Computed values

Q: What does RPBE give for Nb self-diffusion along the Σ3 (112)[1-10] symmetric tilt grain boundary in bcc Nb (remark: the same calculation in r2SCAN missed its lab check)?
A: The E_f(V_Nb) is 2.34 eV and the self-interstitial formation energy in Nb is 3.05 eV.